First-principles data

14H-silicon carbide, biaxially strained by +1.5% in the (10-10) plane
functional: GFN1-xTB (tight binding)
mean electron mass: 0.65 m_e
measured: unstrained SiC (alpha, wurtzite, P63mc): electron mass = 0.6 m_e (300 K)

TiGe [F-43m, No. 216]
functional: PET-MAD-S 1.6 (machine-learned potential)
volume: 24.5 Å³/atom

InGaTe2 [R3m, No. 160]
functional: PBE+D3(BJ)
elastic constant C44: 12.68 GPa

Pb2RuNbO6 [P4/mbm, No. 127]
functional: MACE-MPA-0 (machine-learned potential)
bulk modulus: 157 GPa

Sr2SnTiO6 [P4/mmm, No. 123]
functional: MACE-MPA-0 (machine-learned potential)
volume: 13.0 Å³/atom

TiNbCN [P4/mmm, No. 123]
functional: SevenNet-l3i5 (machine-learned potential)
volume: 10.7 Å³/atom

MnRuAs [P-62m], +1.5% biaxial strain in the (0001) plane
functional: LAK
density of states within about 0.2 eV of the Fermi level: 0.404 states/eV per atom
spin polarisation near the Fermi level: 29.28 %
largest spin moment on one atom: 4.031 μB
energy relative to the unstrained cell: 3.469 meV/atom
mean in-plane stress, positive in tension: 0.700 GPa

FeCoB [Amm2, No. 38]
functional: PBE
longest distance from Fe to its first shell of neighbours: 2.706 Å

LaZnFeO4 [R3m]
functional: PET-OMat-S (machine-learned potential)
volume: 14.1 Å³/atom

Li7Pb2 [Cmmm, No. 65], +0.75% uniaxial strain parallel to [100]
functional: r2SCAN
density of states within about 0.4 eV of the Fermi level: 0.175 states/eV per atom

Sb2STe2, two-dimensional crystal
functional: SevenNet-l3i5 (machine-learned potential)
remark: without LO-TO splitting
top optical phonon: 242 cm-1

PbZrO2Se [P4/mmm, No. 123], under 10 GPa
functional: LDA
volume: 16.7 Å³/atom